First-principles data

* oxidative attack of Br₂ on the Ga–Sb bond of the GaCl₂(H₂O)–SbH₂ cluster model of GaSb in water, 3 extra explicit H2O, [etchant] = 1 M, multistep oxidation pathway: ωB97M-V/C-PCM//B3LYP-D4 (remark: this method missed its lab check; includes the metal's uptake of water; the metal may hold too few waters) Gibbs energy change ΔG for forming the prereaction complex from the separated reactants at 25 °C 34.9 kJ/mol, Gibbs energy of the first intermediate relative to the separated reactants (with the bond whole and no new group other than water on the metal after the oxidant has split, 25 °C) -119.4 kJ/mol, Gibbs energy of the second intermediate relative to the separated reactants (with the bond whole and no new group other than water on the metal after the oxidant has split, 25 °C) -167.0 kJ/mol, Gibbs free energy of TS3 (Ga-Sb bond cleavage) relative to the separated reactants at 25 °C -162.3 kJ/mol, Gibbs free energy of the product complex relative to the separated reactants at 25 °C -243.8 kJ/mol
* Ta-N bond-breaking reaction in wet etching of an oxidized tantalum nitride surface (modeled as the cluster TaO(OH)₂-NHTaO(OH)₂) by aqueous HF₂⁻, 3 additional explicit waters, etchant concentration 1 mol/L, via initial coordination of the entering group to the metal: r²SCAN-D4/SMD//B3LYP-D4 (remark: this method missed its lab check; includes the metal's uptake of water; the metal may hold too few waters; forms with a further bridge, which can be much lower, were left out) Gibbs energy change ΔG for forming the prereaction complex from the separated reactants at 25 °C -105.0 kJ/mol, Gibbs free energy of the first transition state (Ta-F bond formation and H transfer) relative to the separated reactants at 25 °C -75.9 kJ/mol, Gibbs free energy of the intermediate (bond intact, new non-water ligand on the metal) relative to the separated reactants at 25 °C -154.2 kJ/mol, free energy of the second transition state (Ta–N bond breaking and hydrogen transfer) with respect to the isolated reactants at 25 °C -108.6 kJ/mol, Gibbs free energy of the product complex relative to the separated reactants at 25 °C -206.9 kJ/mol
* oxidation of the Ge–Si bond in Ge(OSiH₃)₂(SiH₃)-SiH₃ (a cluster model of SiGe beneath its native oxide) by HO₂⁻ in aqueous solution, 3 extra explicit H2O, [etchant] = 1 M, multistep oxidation pathway: LC-ωPBE-D3(BJ)/SMD//B3LYP-D4 (remark: this method missed its lab check) Gibbs energy change ΔG for forming the prereaction complex from the separated reactants at 25 °C 18.8 kJ/mol, Gibbs free energy change at 25 °C from the separated reactants to transition state 1 (Si-O bond-forming step) 25.0 kJ/mol, free energy of INT1 (bond still intact) relative to isolated reactants at 25 °C 3.4 kJ/mol, relative Gibbs free energy of intermediate 2 at 25 °C (bond broken and not replaced, separated reactants = 0) 2.3 kJ/mol, Gibbs energy of the third transition state relative to the separated reactants (Ge-O forms, O-O breaks and H transfer, 25 °C) 47.3 kJ/mol, Gibbs free energy of the product complex relative to the separated reactants at 25 °C -453.4 kJ/mol
* Si–O bond hydrolysis of the low-k SiCOH model cluster Si(OSiH₃)(CH₃)₂-OSiH₃ in liquid water, 3 additional explicit water molecules, pure water, associative mechanism: PBE0-D3(BJ)/SMD//B3LYP-D4 (remark: this method missed its lab check) Gibbs energy change ΔG for forming the prereaction complex from the separated reactants at 25 °C 21.8 kJ/mol, Gibbs free energy change at 25 °C from the separated reactants to transition state 1 (Si-O bond-forming step) 127.3 kJ/mol, Gibbs free energy of the first intermediate (adduct) relative to the separated reactants at 25 °C 116.0 kJ/mol, relative Gibbs energy of the adduct INT2 (25 °C, separated reactants as zero) 127.2 kJ/mol, Gibbs free energy of the product complex relative to the separated reactants at 25 °C 29.5 kJ/mol
* the aqueous cleavage of the Zn-O bond of Zn(OH)(H2O)2-OIn(OH)2(H2O) (a cluster model of an oxide of In, Ga, Zn or Sn, such as IGZO or ITO) by OH⁻, 3 further explicit waters, etchant at 1 mol/L, hydrolysis: LC-ωPBE-D3(BJ)/SMD//B3LYP-D4 (remark: this method missed its lab check; includes the metal's uptake of water; the metal may hold too few waters; forms with a further bridge, which can be much lower, were left out) Gibbs energy change ΔG for forming the prereaction complex from the separated reactants at 25 °C -29.8 kJ/mol, transition-state Gibbs energy with respect to the separated reactants (Zn–O scission, 25 °C) 18.9 kJ/mol, Gibbs free energy of the product complex relative to the separated reactants at 25 °C -10.7 kJ/mol
* aqueous cleavage of the Si-O bond of Si(OH)3-OSO2OH (a cluster model of SiO2 in sulfuric acid) by water, 3 additional explicit water molecules, pure water, associative mechanism: r²SCAN-D4/SMD//B3LYP-D4 (remark: this method missed its lab check) Gibbs energy change ΔG for forming the prereaction complex from the separated reactants at 25 °C -46.7 kJ/mol, Gibbs free energy change at 25 °C from the separated reactants to transition state 1 (Si-O bond-forming step) -21.8 kJ/mol, Gibbs free energy change for forming the intermediate adduct from the separated reactants at 25 °C -25.3 kJ/mol, free energy of the second transition state (Si–O bond breaking and hydrogen transfer) with respect to the isolated reactants at 25 °C -10.7 kJ/mol, Gibbs free energy of the product complex relative to the separated reactants at 25 °C -54.2 kJ/mol
* water-induced Si–H bond rupture in Si(GeH₃)(OH)₂–H, a cluster model for SiGe, in aqueous solution, 3 additional explicit water molecules, pure water, associative mechanism: ωB97M-V/SMD//B3LYP-D4 (remark: this method missed its lab check) Gibbs energy change ΔG for forming the prereaction complex from the separated reactants at 25 °C 8.4 kJ/mol, Gibbs free energy change for forming the intermediate adduct from the separated reactants at 25 °C 89.1 kJ/mol, ΔG(separated reactants → TS2) for Si–H bond cleavage with transfer of H at 25 °C 100.7 kJ/mol, Gibbs free energy of the product complex relative to the separated reactants at 25 °C -69.5 kJ/mol
* the aqueous cleavage of the Si-N bond of Si(NHSiH3)(NH2)2-NH2 (a cluster model of silicon nitride) by acid hydrolysis with H3O⁺, 3 further explicit waters, etchant at 1 mol/L, associative path: r²SCAN-D4/SMD//B3LYP-D4 (remark: this method missed its lab check) Gibbs energy change ΔG for forming the prereaction complex from the separated reactants at 25 °C -23.1 kJ/mol, Gibbs free energy change at 25 °C from the separated reactants to transition state 1 (Si-O bond-forming step) -4.7 kJ/mol, Gibbs free energy of the first intermediate (adduct) relative to the separated reactants at 25 °C -15.9 kJ/mol, relative Gibbs energy of the adduct INT2 (25 °C, separated reactants as zero) -12.7 kJ/mol, relative Gibbs energy of intermediate 3 (adduct, 25 °C, separated reactants = 0) -80.3 kJ/mol, ΔG(isolated reactants → Si–N cleavage TS4) at 25 °C -51.4 kJ/mol
* Si-Si scission by HF₂⁻(aq) (Si model cluster: SiH₂(OH)-Si(OH)₃), associative pathway, 3 additional explicit waters, etchant concentration 1 mol/L: ωB97M-V/C-PCM//B3LYP-D4 (remark: this method missed its lab check) Gibbs energy change ΔG for forming the prereaction complex from the separated reactants at 25 °C -0.3 kJ/mol, Gibbs free energy of the first transition state (Si-F bond formation and H transfer) relative to the separated reactants at 25 °C 54.7 kJ/mol, Gibbs free energy of the first intermediate (adduct) relative to the separated reactants at 25 °C -0.4 kJ/mol, G_rel(TS2) at 25 °C (Si–F bond making, isolated reactants = 0) 73.0 kJ/mol, relative Gibbs energy of the adduct INT2 (25 °C, separated reactants as zero) 37.9 kJ/mol, Gibbs energy of the third transition state relative to the separated reactants (Si-Si breaks, 25 °C) 72.0 kJ/mol
* Si–Si bond oxidation in SiH(SiH₃)₂-SiH₃ (Si cluster model) by aqueous ClO⁻, one-step oxidation pathway at c_etchant = 1 M, model with 3 additional explicit H₂O: PBE0-D3(BJ)/SMD//B3LYP-D4 (remark: this method missed its lab check) Gibbs energy change ΔG for forming the prereaction complex from the separated reactants at 25 °C 42.1 kJ/mol, Gibbs energy of the transition state relative to the separated reactants (2 Si-O bonds form, Si-Si breaks and O-Cl breaks, 25 °C) 52.1 kJ/mol, Gibbs free energy of the product complex relative to the separated reactants at 25 °C -413.9 kJ/mol
* Ge–Ge bond oxidation in Ge(GeH₃)₂(OH)-GeH₃ (a germanium cluster model) by H₂O₂ in aqueous solution, one-step oxidation pathway at c_etchant = 1 M, model with 3 additional explicit H₂O: LC-ωPBE-D3(BJ)/SMD//B3LYP-D4 (remark: this method missed its lab check) Gibbs energy change ΔG for forming the prereaction complex from the separated reactants at 25 °C 22.9 kJ/mol, Gibbs energy of the transition state relative to the separated reactants (2 Ge-O bonds form, Ge-Ge breaks, O-O breaks and 2 H transfers, 25 °C) 189.4 kJ/mol, Gibbs free energy of the product complex relative to the separated reactants at 25 °C -348.7 kJ/mol
* wet-etch step in which aqueous HF₂⁻ breaks the In-As bond of the InAs cluster model In(OH)₂(H₂O)-AsH₂, 3 additional explicit waters, etchant concentration 1 mol/L, via initial coordination of the entering group to the metal: PBE0-D3(BJ)/SMD//B3LYP-D4 (remark: this method missed its lab check; includes the metal's uptake of water; the metal may hold too few waters) Gibbs energy change ΔG for forming the prereaction complex from the separated reactants at 25 °C -19.1 kJ/mol, Gibbs free energy change at 25 °C from the separated reactants to transition state 1 (In-F bond-forming step) 5.6 kJ/mol, ΔG(INT1) at 25 °C relative to separated reactants (scissile bond intact, incoming non-water ligand coordinated to the metal) -20.7 kJ/mol, G_rel of the 2nd TS (H transfer, 25 °C, reference: reactants at infinite separation) 61.1 kJ/mol, G_rel of intermediate 2 after coordination of a new non-water ligand to the metal and before bond cleavage (25 °C, reference: separated reactants) 35.9 kJ/mol, G_rel of the 3rd TS (In-F bond-forming step, T = 25 °C, zero at separated reactants) 61.4 kJ/mol
* aqueous-phase rupture of the Si–O linkage by the NH₂O⁻ ion in a silylated oxide or low-permittivity film modeled as the cluster Si(CH₃)₃-OSi(OH)₃, associative pathway, 3 additional explicit waters, etchant concentration 1 mol/L: ωB97M-V/C-PCM//B3LYP-D4 (remark: this method missed its lab check) Gibbs energy change ΔG for forming the prereaction complex from the separated reactants at 25 °C -29.7 kJ/mol, Gibbs free energy change at 25 °C from the separated reactants to transition state 1 (Si-O bond-forming step) 76.4 kJ/mol, Gibbs free energy change for forming the intermediate adduct from the separated reactants at 25 °C 46.1 kJ/mol, Gibbs energy of the Si–O cleavage transition state (TS2) at 25 °C measured from the reactants at infinite separation 55.1 kJ/mol, Gibbs free energy of the product complex relative to the separated reactants at 25 °C 15.2 kJ/mol
* Si-Si bond oxidation by Cl₂ in water (silicon cluster model Si(SiH₃)F₂-SiH₃), 3 extra explicit H2O, [etchant] = 1 M, multistep oxidation pathway: PBE0-D3(BJ)/SMD//B3LYP-D4 (remark: this method missed its lab check) Gibbs energy change ΔG for forming the prereaction complex from the separated reactants at 25 °C 30.2 kJ/mol, Gibbs free energy of the first transition state (Si-O bond formation and H transfer) relative to the separated reactants at 25 °C 64.8 kJ/mol, Gibbs free energy change for forming the intermediate adduct from the separated reactants at 25 °C 41.8 kJ/mol, Gibbs free energy of TS2 (Si–Cl bond formation, Si–Si and Cl–Cl bond cleavage) relative to the separated reactants at 25 °C 59.2 kJ/mol, Gibbs free energy of the product complex relative to the separated reactants at 25 °C -381.8 kJ/mol
* wet-etch step in which aqueous HF₂⁻ breaks the Si-Ge bond of the SiGe cluster model Si(SiH₃)₂(OH)-GeH₃, associative pathway, 3 additional explicit waters, etchant concentration 1 mol/L: ωB97M-V/C-PCM//B3LYP-D4 (remark: this method missed its lab check) Gibbs energy change ΔG for forming the prereaction complex from the separated reactants at 25 °C 25.2 kJ/mol, ΔG(separated reactants → TS1) for Si-F formation with 2 H transfers at 25 °C 47.3 kJ/mol, Gibbs free energy of the first intermediate (adduct) relative to the separated reactants at 25 °C 34.5 kJ/mol, ΔG(separated reactants → Int2) at 25 °C, with the bond cleaved and a new substituent on the central atom 41.0 kJ/mol, Gibbs free energy of the product complex relative to the separated reactants at 25 °C -72.4 kJ/mol
* reaction in water in which HF, acting with acetic acid, cleaves the Si–O bond of a Si(OH)F₂-OSiH₃ cluster used to model SiO₂, reactants plus 3 explicit H2O, preformed etchant complex conc. 1 M, associative mechanism: r²SCAN-D4/SMD//B3LYP-D4 (remark: this method missed its lab check) Gibbs energy change ΔG for forming the prereaction complex from the separated reactants at 25 °C 12.4 kJ/mol, Gibbs free energy change at 25 °C from the separated reactants to transition state 1 (Si-F bond-forming step) 27.0 kJ/mol, Gibbs free energy of the first intermediate (adduct) relative to the separated reactants at 25 °C -1.1 kJ/mol, G_rel of the 2nd TS (H transfer, 25 °C, reference: reactants at infinite separation) 18.7 kJ/mol, relative Gibbs energy of the adduct INT2 (25 °C, separated reactants as zero) 20.9 kJ/mol, Gibbs free energy of the product complex relative to the separated reactants at 25 °C 19.1 kJ/mol
* the aqueous cleavage of the Si-O bond of Si(OSiH3)2(CH3)-OSiH3 (a cluster model of a low-k organosilicate) by water (helped by H2SO4), 3 further explicit waters, etchant at 1 mol/L, its parts already together, associative path: LC-ωPBE-D3(BJ)/SMD//B3LYP-D4 (remark: this method missed its lab check) Gibbs energy change ΔG for forming the prereaction complex from the separated reactants at 25 °C 25.9 kJ/mol, Gibbs free energy change for forming the intermediate adduct from the separated reactants at 25 °C 80.8 kJ/mol, free energy of the second transition state (Si–O bond breaking and hydrogen transfer) with respect to the isolated reactants at 25 °C 82.8 kJ/mol, Gibbs free energy of the product complex relative to the separated reactants at 25 °C 38.6 kJ/mol
* the aqueous cleavage of the Si-O bond of Si(OH)3-OAs(OH)2 (a cluster model of arsenic-doped oxide) by HF2⁻, 3 further explicit waters, etchant at 1 mol/L, associative path: ωB97M-V/C-PCM//B3LYP-D4 (remark: this method missed its lab check) Gibbs energy change ΔG for forming the prereaction complex from the separated reactants at 25 °C 15.6 kJ/mol, Gibbs free energy of the first transition state (Si-F bond formation and H transfer) relative to the separated reactants at 25 °C 45.9 kJ/mol, Gibbs free energy of the first intermediate (adduct) relative to the separated reactants at 25 °C 22.5 kJ/mol, G_rel of the 2nd TS (H transfer, 25 °C, reference: reactants at infinite separation) 31.5 kJ/mol, relative Gibbs energy of the adduct INT2 (25 °C, separated reactants as zero) 28.2 kJ/mol, Gibbs free energy of TS3 (Si-O bond cleavage) relative to the separated reactants at 25 °C 25.2 kJ/mol
* Si nitride Si-N bond cleavage by H₂F₃⁻ (Si(NH₂)₂F-NHSiH₃ cluster, aqueous phase), associative pathway, 3 additional explicit waters, etchant concentration 1 mol/L: LC-ωPBE-D3(BJ)/SMD//B3LYP-D4 (remark: this method missed its lab check) Gibbs energy change ΔG for forming the prereaction complex from the separated reactants at 25 °C 13.3 kJ/mol, Gibbs free energy change at 25 °C from the separated reactants to transition state 1 (Si-F bond-forming step) 38.7 kJ/mol, Gibbs free energy of the first intermediate (adduct) relative to the separated reactants at 25 °C -33.5 kJ/mol, G_rel of the 2nd TS (H transfer, 25 °C, reference: reactants at infinite separation) -20.3 kJ/mol, relative Gibbs energy of the adduct INT2 (25 °C, separated reactants as zero) -42.5 kJ/mol, G_rel of the 3rd TS (Si-O bond-forming step, T = 25 °C, zero at separated reactants) -15.1 kJ/mol
* aqueous cleavage of the Ga-O bond of [Ga(OH)3-OSi(OH)3]⁻ (a cluster model of a silicate of Ga) by F⁻, 3 additional explicit waters, etchant concentration 1 mol/L, via initial coordination of the entering group to the metal: PBE0-D3(BJ)/SMD//B3LYP-D4 (remark: this method missed its lab check; continuum solvation is poor at so high a charge; includes the metal's uptake of water; the metal may hold too few waters; forms with a further bridge, which can be much lower, were left out) Gibbs energy change ΔG for forming the prereaction complex from the separated reactants at 25 °C 15.1 kJ/mol, Gibbs free energy change at 25 °C from the separated reactants to transition state 1 (Ga-F bond-forming step) 36.9 kJ/mol, Gibbs free energy of the intermediate (bond intact, new non-water ligand on the metal) relative to the separated reactants at 25 °C 36.8 kJ/mol, Gibbs energy of the Ga–O cleavage transition state (TS2) at 25 °C measured from the reactants at infinite separation 59.1 kJ/mol, Gibbs free energy of the product complex relative to the separated reactants at 25 °C 42.4 kJ/mol
* wet-etch step in which aqueous F⁻ breaks the Hf-O bond of the HfO₂ cluster model Hf(OH)₃-OHf(OH)₃, no further explicit waters, etchant at 1 mol/L, a path on which the metal first binds the new group: ωB97M-V/SMD//B3LYP-D4 (remark: this method missed its lab check; includes the metal's uptake of water; the metal may hold too few waters; with so few waters the separated reactants lie too high, so the etchant seems too reactive; forms with a further bridge, which can be much lower, were left out) Gibbs energy change ΔG for forming the prereaction complex from the separated reactants at 25 °C -40.4 kJ/mol, Gibbs free energy change at 25 °C from the separated reactants to transition state 1 (Hf-F bond-forming step) -26.9 kJ/mol, ΔG(INT1) at 25 °C relative to separated reactants (scissile bond intact, incoming non-water ligand coordinated to the metal) -107.8 kJ/mol, G_rel of the 2nd TS (H transfer, 25 °C, reference: reactants at infinite separation) 5.8 kJ/mol, G_rel of intermediate 2 after coordination of a new non-water ligand to the metal and before bond cleavage (25 °C, reference: separated reactants) -54.5 kJ/mol, Gibbs free energy of TS3 (Hf-O bond cleavage) relative to the separated reactants at 25 °C 1.0 kJ/mol
* Si–Ge bond cleavage in SiH₂(GeH₃)-GeH₃ (a cluster model of SiGe) by aqueous F⁻ in the presence of NH₄⁺, reactants plus 3 explicit H2O, preformed etchant complex conc. 1 M, direct non-adduct route: ωB97M-V/SMD//B3LYP-D4 (remark: this method missed its lab check) Gibbs energy change ΔG for forming the prereaction complex from the separated reactants at 25 °C 29.5 kJ/mol, Gibbs energy of the first intermediate relative to the separated reactants (with the bond broken and a new group on the center, 25 °C) 68.7 kJ/mol, ΔG(separated reactants → Int2) at 25 °C, with the bond cleaved and a new substituent on the central atom 68.6 kJ/mol, Gibbs free energy change at 25 °C from the isolated reactants to the third transition state (transfer of hydrogen) 82.8 kJ/mol, Gibbs free energy of the product complex relative to the separated reactants at 25 °C -15.0 kJ/mol
* aqueous-phase scission of the Si-O linkage by H₃PO₄ with H₃O⁺ in the Si(CH₃)₃-OSiH₃ cluster representing a low-κ organosilicate dielectric, reactants plus 3 explicit H2O, preformed etchant complex conc. 1 M, direct non-adduct route: PBE0-D3(BJ)/SMD//B3LYP-D4 (remark: this method missed its lab check) Gibbs energy change ΔG for forming the prereaction complex from the separated reactants at 25 °C 18.6 kJ/mol, relative free energy of the TS (Si-O formation, Si-O cleavage and 2 H transfers, separated reactants = 0, 25 °C) 89.2 kJ/mol, Gibbs free energy of the product complex relative to the separated reactants at 25 °C 13.0 kJ/mol
* Si-O bond breaking by aqueous NH₄⁺ HF₂⁻ etchant in the Si(CH₃)₃-OSiH₃ cluster model of low-k carbon-doped oxide, reactants plus 3 explicit H2O, preformed etchant complex conc. 1 M, direct non-adduct route: ωB97M-V/SMD//B3LYP-D4 (remark: this method missed its lab check) Gibbs energy change ΔG for forming the prereaction complex from the separated reactants at 25 °C 36.4 kJ/mol, Gibbs energy at 25 °C of the activated complex (forming Si···F, breaking Si···O, transfer of H) minus that of the isolated reactants 73.5 kJ/mol, Gibbs free energy of the product complex relative to the separated reactants at 25 °C 20.8 kJ/mol
* the aqueous cleavage of the Si-Si bond of Si(SiH3)3-SiH3 (a cluster model of silicon) by OH⁻, 3 further explicit waters, etchant at 1 mol/L, direct path with no adduct: ωB97M-V/SMD//B3LYP-D4 (remark: this method missed its lab check) Gibbs energy change ΔG for forming the prereaction complex from the separated reactants at 25 °C 34.2 kJ/mol, Gibbs energy change ΔG at 25 °C on going from the separate reactants to the first transition state (in which Si–O forms, Si–Si breaks and H is transferred) 65.4 kJ/mol, relative Gibbs energy ΔG of the intermediate (bond cleaved, incoming group bound to the central atom, 25 °C, separated reactants as zero) 40.4 kJ/mol, G_rel of the 2nd TS (H transfer, 25 °C, reference: reactants at infinite separation) 57.7 kJ/mol, Gibbs free energy of the product complex relative to the separated reactants at 25 °C -52.9 kJ/mol
* H₃PO₄-assisted aqueous reaction Si(OSiH₃)₂(NH₂)-NHSiH₃ + H2O (Si–N cleavage, Si oxynitride cluster model), associative pathway, 3 additional explicit waters, etchant concentration 1 mol/L: PBE0-D3(BJ)/SMD//B3LYP-D4 (remark: this method missed its lab check) Gibbs energy change ΔG for forming the prereaction complex from the separated reactants at 25 °C -0.7 kJ/mol, Gibbs free energy change at 25 °C from the separated reactants to transition state 1 (Si-O bond-forming step) 15.7 kJ/mol, Gibbs free energy of the first intermediate (adduct) relative to the separated reactants at 25 °C -23.6 kJ/mol, G_rel of the 2nd TS (H transfer, 25 °C, reference: reactants at infinite separation) 12.7 kJ/mol, relative Gibbs energy of the adduct INT2 (25 °C, separated reactants as zero) -20.2 kJ/mol, G_rel of the 3rd TS (Si-O bond-forming step, T = 25 °C, zero at separated reactants) 11.0 kJ/mol
* neutral hydrolysis of the B–O bond of the borosilicate glass model cluster B(OH)₂–OSi(OH)₃ in water, 3 additional explicit water molecules, pure water, associative mechanism: ωB97M-V/SMD//B3LYP-D4 (remark: this method missed its lab check) Gibbs energy change ΔG for forming the prereaction complex from the separated reactants at 25 °C 7.8 kJ/mol, Gibbs free energy change at 25 °C from the separated reactants to transition state 1 (B-O bond-forming step) 38.0 kJ/mol, Gibbs free energy of the first intermediate (adduct) relative to the separated reactants at 25 °C 32.1 kJ/mol, G_rel of the 2nd TS (H transfer, 25 °C, reference: reactants at infinite separation) 46.8 kJ/mol, relative Gibbs energy of the adduct INT2 (25 °C, separated reactants as zero) 45.3 kJ/mol, Gibbs free energy of TS3 (B-O bond cleavage and H transfer) relative to the separated reactants at 25 °C 55.4 kJ/mol
* the aqueous cleavage of the Si-O bond of Si(CH3)3-OSiH3 (a cluster model of a low-k organosilicate) by H2O2 (keeping its O-O bond), 3 further explicit waters, etchant at 1 mol/L, associative path: ωB97M-V/SMD//B3LYP-D4 (remark: this method missed its lab check) Gibbs energy change ΔG for forming the prereaction complex from the separated reactants at 25 °C 29.5 kJ/mol, Gibbs free energy change for forming the intermediate adduct from the separated reactants at 25 °C 136.5 kJ/mol, Gibbs free energy of the product complex relative to the separated reactants at 25 °C 44.6 kJ/mol
* aqueous-phase hydrolysis of the In-O linkage by H₃O⁺ in the In(OH)F(H₂O)-OIn(OH)₂(H₂O) cluster representing In₂O₃, 3 more waters included explicitly, 1 mol dm⁻³ etchant, proceeds by hydrolysis: ωB97M-V/SMD//B3LYP-D4 (remark: this method missed its lab check; includes the metal's uptake of water; the metal may hold too few waters; forms with a further bridge, which can be much lower, were left out) Gibbs energy change ΔG for forming the prereaction complex from the separated reactants at 25 °C -80.2 kJ/mol, transition-state Gibbs energy with respect to the separated reactants (In–O scission, 25 °C) -21.4 kJ/mol, Gibbs free energy of the product complex relative to the separated reactants at 25 °C -40.0 kJ/mol
* aqueous oxidation of the Ge-Si bond of GeH-Si at a corner of a ten-atom cage cut from silicon and capped with H, as on a (111) face, with Si elsewhere (a cluster model of SiGe) by H2O2, 3 extra explicit H2O, [etchant] = 1 M, multistep oxidation pathway: LC-ωPBE-D3(BJ)/SMD//B3LYP-D4 (remark: this method missed its lab check) Gibbs energy change ΔG for forming the prereaction complex from the separated reactants at 25 °C 24.7 kJ/mol, Gibbs energy of the uncleaved intermediate referenced to infinitely separated reactants at 25 °C 107.1 kJ/mol, Gibbs energy of the second transition state relative to the separated reactants (Ge-O forms, Ge-Si breaks, O-O breaks and 2 H transfers, 25 °C) 146.4 kJ/mol, Gibbs free energy of the product complex relative to the separated reactants at 25 °C -368.1 kJ/mol
* OH⁻-induced Si–H bond rupture in SiH(SiH₃)₂-H (a molecular model of silicon) in aqueous media, 1 further explicit water, etchant at 1 mol/L, associative path: LC-ωPBE-D3(BJ)/SMD//B3LYP-D4 (remark: this method missed its lab check; with so few waters the separated reactants lie too high, so the etchant seems too reactive) Gibbs energy change ΔG for forming the prereaction complex from the separated reactants at 25 °C 26.9 kJ/mol, Gibbs free energy change at 25 °C from the separated reactants to transition state 1 (Si-O bond-forming step) 40.9 kJ/mol, Gibbs free energy change for forming the intermediate adduct from the separated reactants at 25 °C 17.9 kJ/mol, ΔG(separated reactants → TS2) for Si–H bond cleavage with transfer of H at 25 °C 48.4 kJ/mol, Gibbs free energy of the product complex relative to the separated reactants at 25 °C -54.8 kJ/mol
* aqueous reaction of H₃PO₄ with Si(NH₂)₃–NHSi(OH)₃ (a molecular model of silicon nitride) to cleave the Si–N linkage, associative pathway, 3 additional explicit waters, etchant concentration 1 mol/L: ωB97M-V/SMD//B3LYP-D4 (remark: this method missed its lab check) Gibbs energy change ΔG for forming the prereaction complex from the separated reactants at 25 °C -20.8 kJ/mol, Gibbs free energy of the first transition state (Si-O bond formation and H transfer) relative to the separated reactants at 25 °C 3.1 kJ/mol, Gibbs free energy of the first intermediate (adduct) relative to the separated reactants at 25 °C -81.6 kJ/mol, G_rel of the 2nd TS (H transfer, 25 °C, reference: reactants at infinite separation) -25.3 kJ/mol, relative Gibbs energy of the adduct INT2 (25 °C, separated reactants as zero) -43.3 kJ/mol, relative Gibbs energy of intermediate 3 (adduct, 25 °C, separated reactants = 0) -53.3 kJ/mol